Task: estimate the r2SCAN meta-GGA result for Fe migration by the vacancy mechanism in RuSi in Pm-3m (on Ru's site, paired with a vacancy of Ru) (remark: not checked against measurements; an upper bound; activation energies built on it missed their lab check).
Answer: migration barrier in all three dimensions 3.98 eV and maximum saddle-point energy of the dopant-moving jumps, with the lowest dopant–vacancy pair as zero 3.00 eV

Task: estimate the GGA-PBEsol result for diffusion of the interstitial O along the Σ7 (321)[-111] symmetric tilt grain boundary in CsCl-type NiAl (remark: not checked against measurements; some host atoms leave their sites in the lowest form).
Answer: energy barrier to migration along [-111] 0.39 eV, energy barrier to migration along [1-45] 1.37 eV, minimum migration barrier over directions, relative to the bulk value 0.24 eV and migration barrier in the easiest direction minus the bulk's, plus the segregation energy -1.09 eV

Q: What does rev-vdW-DF2 give for diffusion of the interstitial C along the coincidence interface of Al-terminated θ-CuAl2(001) with two sheets of graphene (commensurate 3:20 surface cells, θ = 15°, ε(graphene) = 3.5%, -0.4%) (remark: the same calculation in r2SCAN missed its lab check; an idealized interface)?
A: The energy barrier to migration along [010] is 1.07 eV, the energy barrier to migration along [-100] is 1.07 eV, the minimum migration barrier over directions, relative to the bulk value is 0.28 eV and the migration barrier in the easiest direction minus the bulk's, plus the segregation energy is 0.44 eV.

Q: What does optB86b-vdW on r²SCAN geometries give for vacancy-assisted Y migration in Ti5Si3 in P6_3/mcm (on the Ti sublattice, in a pair with one Ti vacancy) (remark: not checked against measurements; an upper bound; activation energies built on it missed their lab check)?
A: The activation energy for migration in the [001] direction is 2.75 eV, the upper bound on the 3D migration barrier is 4.07 eV and the maximum saddle-point energy of the dopant-moving jumps, with the lowest dopant–vacancy pair as zero is 1.54 eV.

Q: What does r2SCAN meta-GGA give for vanadium hopping between interstitial positions in TaC in Fm-3m (remark: not checked against measurements)?
A: The migration barrier in all three dimensions is 0.99 eV and the transition-state solution energy of V, highest saddle, vs. elemental bulk V is 8.67 eV.

Task: estimate the r2SCAN meta-GGA result for vacancy-assisted K migration in Au in Fm-3m (on the Au sublattice, in a pair with one Au vacancy) (remark: not checked against measurements).
Answer: migration barrier in all three dimensions 0.49 eV, maximum saddle-point energy of the dopant-moving jumps, with the lowest dopant–vacancy pair as zero 0.49 eV and Eb(solute–vacancy), with Eb > 0 for attraction 0.41 eV

Q: What does r2SCAN meta-GGA give for vacancy-assisted Be migration in Ru2Al3 in I4/mmm (on the Ru sublattice, in a pair with one Ru vacancy) (remark: not checked against measurements; activation energies built on it missed their lab check)?
A: The activation energy for migration within the (001) plane is 3.30 eV, the upper bound on the 3D migration barrier is 5.63 eV and the maximum saddle-point energy of the dopant-moving jumps, with the lowest dopant–vacancy pair as zero is 3.30 eV.

Q: What does optB86b-vdW on r²SCAN geometries give for Ca migration by the vacancy mechanism in HfC in Fm-3m (on Hf's site, paired with a vacancy of Hf) (remark: not checked against measurements; an upper bound; a lower path may be missing; activation energies built on it missed their lab check)?
A: The migration barrier in all three dimensions is 5.01 eV and the maximum saddle-point energy of the dopant-moving jumps, with the lowest dopant–vacancy pair as zero is 4.18 eV.

Task: estimate the RPBE result for diffusion of the pair of substitutional Ni and a vacancy on Al sites in bulk CsCl-type IrAl (remark: not checked against measurements).
Answer: activation energy for migration 2.70 eV

Q: What does RPBE on r²SCAN geometries give for Na hopping between interstitial positions in Ti2AlC in P6_3/mmc (remark: not checked against measurements)?
A: The activation energy for migration within the (001) plane is 0.21 eV, the upper bound on the 3D migration barrier is 7.31 eV and the transition-state solution energy of Na, highest saddle, vs. elemental bulk Na is 3.70 eV.

Task: estimate the PBEsol on r²SCAN geometries result for Pt migration by the vacancy mechanism in MoC in P-6m2 (on Mo's site, paired with a vacancy of Mo) (remark: not checked against measurements; activation energies built on it missed their lab check).
Answer: activation energy for migration within the (001) plane 3.54 eV, upper bound on the 3D migration barrier 3.77 eV and maximum saddle-point energy of the dopant-moving jumps, with the lowest dopant–vacancy pair as zero 3.47 eV

Task: estimate the HSE06 on r²SCAN geometries result for Mo hopping between interstitial positions in Nb4N3 in I4/mmm (remark: not checked against measurements; a lower path may be missing; a hybrid on so coarse a k-mesh is unreliable in a metal).
Answer: migration barrier in all three dimensions 2.50 eV

Task: estimate the GGA-PBEsol result for diffusion of the Si self-interstitial along the (113) twin boundary in C54 TiSi2 (axes labelled shortest to longest as a, b, c) (remark: not checked against measurements).
Answer: energy barrier to migration along [1-10] 0.57 eV, in-plane hopping barrier perpendicular to [1-10] 0.91 eV, minimum migration barrier over directions, relative to the bulk value 0.47 eV and migration barrier in the easiest direction minus the bulk's, plus the segregation energy -1.37 eV

Task: estimate the GGA-PBEsol result for diffusion of the pair of substitutional Mg and a vacancy on Al sites along the Σ3 (112)[1-10] symmetric tilt grain boundary in L12 Al3Sc (remark: not checked against measurements).
Answer: energy barrier to migration along [1-10] 1.30 eV, energy barrier to migration along [11-1] 1.28 eV, minimum migration barrier over directions, relative to the bulk value 0.27 eV and migration barrier in the easiest direction minus the bulk's, plus the segregation energy -0.27 eV

Q: What does RPBE on r²SCAN geometries give for vacancy-assisted Ti migration in PtAl2 in Fm-3m (on the Al sublattice, in a pair with one Al vacancy) (remark: not checked against measurements; activation energies built on it missed their lab check)?
A: The migration barrier in all three dimensions is 1.05 eV and the maximum saddle-point energy of the dopant-moving jumps, with the lowest dopant–vacancy pair as zero is 0.92 eV.

Q: What does RPBE give for diffusion of the pair of substitutional S and a vacancy on Si sites along the (101) twin boundary in MnP-type NiSi (remark: not checked against measurements)?
A: The energy barrier to migration along [010] is 1.04 eV, the energy barrier to migration along [-101] is 1.21 eV, the minimum migration barrier over directions, relative to the bulk value is -0.32 eV and the migration barrier in the easiest direction minus the bulk's, plus the segregation energy is -0.45 eV.

Q: What does GGA-PBEsol give for In hopping between interstitial positions in α-quartz GeO2 in P3_121 (path: the lowest for long-range travel along one line, charge +3) (remark: an unconfirmed saddle; not checked against measurements)?
A: The migration energy barrier is 0.43 eV.

Q: What does r2SCAN meta-GGA give for Ta migration by the vacancy mechanism in RhSi in Pnma (on Rh's site, paired with a vacancy of Rh, axes b < a < c) (remark: not checked against measurements; an upper bound; activation energies built on it missed their lab check)?
A: The activation energy for migration in the [010] direction is 2.87 eV, the upper bound on the migration barrier within the (001) plane is 3.06 eV, the upper bound on the 3D migration barrier is 3.11 eV and the maximum saddle-point energy of the dopant-moving jumps, with the lowest dopant–vacancy pair as zero is 2.14 eV.

Q: What does RPBE on r²SCAN geometries give for vacancy-assisted Bi migration in MoP in P-6m2 (on the Mo sublattice, in a pair with one Mo vacancy) (remark: not checked against measurements; a structure wasn't relaxed in its final electronic state; a saddle isn't fully relaxed; an upper bound; activation energies built on it missed their lab check)?
A: The activation energy for migration within the (001) plane is 3.81 eV and the maximum saddle-point energy of the dopant-moving jumps, with the lowest dopant–vacancy pair as zero is 1.33 eV.

Task: estimate the RPBE on r²SCAN geometries result for Mn migration by the interstitial mechanism in MoSi2 in I4/mmm (remark: not checked against measurements; a lower path may be missing).
Answer: activation energy for migration within the (001) plane 2.01 eV

Q: What does HSE06 hybrid DFT give for diffusion of the interstitial H along the Σ19 (331)[1-10] symmetric tilt grain boundary in diamond-cubic Si (in the 0 charge state) (remark: not checked against measurements; a filled level lies in the conduction band, so the defect's own charge may not be the cell's)?
A: The energy barrier to migration along [1-10] is 0.54 eV, the minimum migration barrier over directions, relative to the bulk value is 0.14 eV and the migration barrier in the easiest direction minus the bulk's, plus the segregation energy is -0.32 eV.

Q: What does RPBE on r²SCAN geometries give for Ge migration by the vacancy mechanism in NbC in Fm-3m (on C's site, paired with a vacancy of C) (remark: not checked against measurements; the ideal crystal is unstable in this method; activation energies built on it missed their lab check)?
A: The migration barrier in all three dimensions is 3.03 eV and the maximum saddle-point energy of the dopant-moving jumps, with the lowest dopant–vacancy pair as zero is 3.03 eV.

Task: estimate the PBEsol on r²SCAN geometries result for Sb hopping between interstitial positions in Ta2N in P-31m (remark: not checked against measurements).
Answer: activation energy for migration within the (001) plane 1.22 eV, migration barrier in all three dimensions 2.87 eV and transition-state solution energy of Sb, highest saddle, vs. elemental bulk Sb 10.13 eV

Task: estimate the r2SCAN meta-GGA result for vacancy-assisted Ta migration in TiB2 in P6/mmm (on the Ti sublattice, in a pair with one Ti vacancy) (remark: not checked against measurements; activation energies built on it missed their lab check).
Answer: activation energy for migration within the (001) plane 7.69 eV, upper bound on the 3D migration barrier 10.85 eV and maximum saddle-point energy of the dopant-moving jumps, with the lowest dopant–vacancy pair as zero 7.69 eV

Task: estimate the RPBE result for V_Ni-mediated Mg_Ni diffusion in fcc Ni (path: the lowest for long-range travel).
Answer: migration energy barrier 1.12 eV

Q: What does r2SCAN meta-GGA give for vacancy-assisted Sc migration in RuTi in Pm-3m (on the Ti sublattice, in a pair with one Ti vacancy) (remark: not checked against measurements; an upper bound; activation energies built on it missed their lab check)?
A: The migration barrier in all three dimensions is 2.58 eV and the maximum saddle-point energy of the dopant-moving jumps, with the lowest dopant–vacancy pair as zero is 2.13 eV.

Task: estimate the PBEsol on r²SCAN geometries result for vacancy-assisted Ni migration in RhAl in Pm-3m (on the Rh sublattice, in a pair with one Rh vacancy) (remark: not checked against measurements; an upper bound; activation energies built on it missed their lab check).
Answer: migration barrier in all three dimensions 3.53 eV and maximum saddle-point energy of the dopant-moving jumps, with the lowest dopant–vacancy pair as zero 2.91 eV

Task: estimate the GGA-PBEsol result for diffusion of the interstitial B along the Σ5 (310)[001] symmetric tilt grain boundary in fluorite NiSi2 (remark: not checked against measurements).
Answer: energy barrier to migration along [001] 1.61 eV

Task: estimate the r2SCAN meta-GGA result for Na hopping between interstitial positions in V2N in P-31m (remark: not checked against measurements).
Answer: activation energy for migration within the (001) plane 0.94 eV, migration barrier in all three dimensions 1.53 eV and transition-state solution energy of Na, highest saddle, vs. elemental bulk Na 8.14 eV

Task: estimate the r2SCAN meta-GGA result for diffusion of the pair of substitutional Ta and a vacancy on Si sites along the (114)[1-10] symmetric tilt grain boundary in C11b WSi2 (remark: not checked against measurements).
Answer: energy barrier to migration along [1-10] 2.88 eV, energy barrier to migration along [22-1] 4.85 eV and minimum migration barrier over directions, relative to the bulk value 1.46 eV

Task: estimate the optB86b-vdW on r²SCAN geometries result for vacancy-assisted Sb migration in Mo3Si in Pm-3n (on the Mo sublattice, in a pair with one Mo vacancy) (remark: not checked against measurements; an upper bound; activation energies built on it missed their lab check).
Answer: migration barrier in all three dimensions 2.90 eV and maximum saddle-point energy of the dopant-moving jumps, with the lowest dopant–vacancy pair as zero 2.69 eV

Task: estimate the r2SCAN meta-GGA result for C hopping between interstitial positions in C-type Y2O3 (path: the lowest for long-range travel along one line, charge -2) (remark: not checked against measurements).
Answer: migration energy barrier 1.51 eV